Calculated properties

formula, symmetry, system, functional, density of states within about 0.4 eV of the Fermi level [states/eV per atom]
Fe2In2CSe, "P4mm, No. 99", -, GGA-PBE, 0.572
WTaS4, "P-3m1, No. 164", "point defect N_S (site 4 of 4), 1 in 24", r²SCAN+D3(BJ), 0.318
MoGeSi, "P21/m, No. 11", -, GGA-PBE, 0.131
ordered HfTe1.5S1.5, -, two-dimensional structure, GGA-PBE, 0.196
Ti4C3N, "Pm-3m, No. 221", "vanadium substituting for Ti (next to 4 C and 2 N), 1 in 16", GGA-PBEsol, 0.275
NiIrSi4, "R-3m, No. 166", -, LDA, 0.235
Si2CGe, "R3m, No. 160", -, GFN1-xTB (tight binding), 0.141
Ta2VC3, P-3m1, -, LAK, 0.387